Ba3ZrO5 [#15]
functional: r²SCAN
cell volume per atom: 18.1 Å3/atom

SnSb2O7 [#20]
functional: r²SCAN+rVV10
cell volume per atom: 11.6 Å3/atom

Ni2InSb3 [#1]
functional: r²SCAN+rVV10
cell volume per atom: 22.8 Å3/atom

BiRuF7 [#14]
functional: r²SCAN+rVV10
cell volume per atom: 14.0 Å3/atom